## Nb8Co4SnSb3 in Cm
hybrid DFT (HSE06) results
remark: doubtful: a missing or small moment may come from starting with too little spin, or none
density of states within about 0.4 eV of the Fermi level: 0.468 states/eV per atom

## cubic Li₃Te₄V in P4̄3m
PET-OMAD-S (machine-learned potential) results
shear modulus (Hill average): 1.87 GPa
Young's modulus (Hill average): 5.14 GPa
elastic constant C11: 16.61 GPa
elastic constant C12: 2.14 GPa
elastic constant C44: 0.38 GPa
Poisson's ratio (Hill average): 0.377

## gupeiite (Fe₃Si)
DFT (r2SCAN) results
elastic constant C12: 172.5 GPa
elastic constant C44: 131.7 GPa
largest spin moment on one atom: 2.658 μB
Poisson's ratio (Hill average): 0.364
experiment: C12 = 156 GPa (single crystal, 293 K, ultrasonic), C44 = 135 GPa (single crystal, 293 K, ultrasonic), ordered moment = 2.2 μB (DO3, for Fe, Fe [B] site, 8 Fe neighbours)

## orthorhombic Al₄CuMn₃ in Pmmm, -1.2% biaxial strain in the (001) plane
DFT-PBEsol results
lattice constant a: 2.815 Å
lattice constant b: 4.126 Å
lattice constant c: 8.420 Å
density: 5.710 g/cm³
mean distance to the nearest neighbour: 2.497 Å
shortest distance from Cu to its first shell of neighbours: 2.497 Å

## rhombohedral AsCdGaSe in R3m
DFT-PBEsol results
bulk modulus: 59 GPa

## tetragonal Mn₃N₂ in I4/mmm
OFR2 results
remark: not the ground state
net magnetic moment: 1.37 μB/atom

## MgSc2Se2S2 in C2
DFT (LDA) results
mean electron effective mass: 1.16 m_e

## Hf2Ir2Zn in P4/mbm
DFT (r2SCAN) results
density of states within about 0.2 eV of the Fermi level: 0.615 states/eV per atom

## orthorhombic RhTa₅ in Cmmm
HSE03 results
density of states within about 0.2 eV of the Fermi level: 0.582 states/eV per atom

## orthorhombic Cs₂PtTe₂ in Immm
DFT-PBEsol results
hole mass (harmonic mean over directions): 0.871 m_e

## InGa3Al3Sb7 in R3m
DFT (r2SCAN) results
mean electron effective mass: 0.06 m_e

## cubic MnNi₂Sb in Pm3̄m, -3.6% biaxial strain in the (001) plane, other dimensions held
MACE-MPA-0 (machine-learned potential) results
energy relative to the unstrained cell: 34.76 meV/atom
mean in-plane stress, positive in tension: -11.61 GPa